DFT results

1. K2InCr2HfSe8 (C2/m): r2SCAN (remark: the magnetic order is undecided) net spin moment 0.38 Bohr magnetons per atom
2. Zn3Au4Cu4Pt20Ni11 (Cmmm): r2SCAN (remark: the magnetic order is undecided) net spin moment 0.38 Bohr magnetons per atom
3. In2SnS4 (Pnma): r2SCAN+rVV10 net spin moment 0.00 Bohr magnetons per atom
4. ZrHfInLiS6 (C2): r2SCAN+rVV10 net spin moment 0.00 Bohr magnetons per atom
5. EuZr6WO16 (I-4m2): r2SCAN (remark: the magnetic order is undecided) net spin moment 0.24 Bohr magnetons per atom
6. Sr8Ti7O24 (Cmce): r2SCAN+U net spin moment 0.00 Bohr magnetons per atom
7. Y3GeTe2 (I4/mmm): r2SCAN net spin moment 0.00 Bohr magnetons per atom
8. Sr3Si4Se (Pnma): r2SCAN net spin moment 0.00 Bohr magnetons per atom